According to r²SCAN, Y$_{2}$ScIn [P2$_{1}$/m] has a worst-axis ρ$_{0λ}$ of 71.9 ×10⁻¹⁶ Ω m².